DFT results

formula & case & theory & remark & result \\
\hline
interstitial H in the SiO₂/Ge(001) interface region & host a-SiO₂, depth from interface 2: 2.4 Å, bonded neighbors: 1 O at q = +1, 1 H at q = -1 & TASK & one site in one model; one charge is only metastable; the defect moves or rebonds away from this site; the same calculation in HSE06 missed its lab check & (0/-1) charge transition level above the Ge VBM -0.23 eV \\
vacant O site near the junction of GeO₂ with the (111) surface of Ge & d = 2.3 Å from interface 1 into a-GeO₂, local coordination 2 × Ge & TASK & one site in one model; one charge is only metastable; the carrier is trapped on other atoms nearby; the same calculation in HSE06 missed its lab check & (0/-2) charge transition level above the Ge VBM 1.19 eV \\